{"compound": "monoclinic ZrO2", "space_group": "P21/c", "system": "N on O's site next to Ta on Zr's site, charge +1, spin 1/2, on the O site with 3 Zr at a mean 2.09 Å, about C1 symmetry, nucleus: Zr with 6 O at 2.06 to 2.25 Å and 1 N at 2.18 Å, 2.18 Å from the atom with the most spin", "method": "HSE06", "remark": "not checked against measurements; this charge is never the stable one", "quadrupole coupling eQVzz/h of ⁹¹Zr [MHz]": -24.9, "field-gradient asymmetry η": 0.21}
{"compound": "HZO", "space_group": "No. 7", "system": "magnesium-tantalum pair (Mg_Hf–Ta_Hf), polar orthorhombic phase, Hf and Zr in alternate (001) planes, charge 0, spin 1/2, about C1 symmetry, nucleus: Zr with 7 O at 2.02 to 2.28 Å, 2.28 Å from the atom with the most spin", "method": "HSE06", "quadrupole coupling eQVzz/h of ⁹¹Zr [MHz]": -35.8, "field-gradient asymmetry η": 0.25, "net spin on the atom (in its Voronoi cell) [electrons]": -0.010, "net s spin on the atom (in its PAW sphere) [electrons]": -0.002, "net d spin on the atom (in its PAW sphere) [electrons]": -0.008}